First-principles data

The (010) surface plane of Ni$_2$MoGe$_3$ (Pmc2$_1$) (8.8 Å film) was studied in DFT-HSE06, where its work function equals 4.13 eV.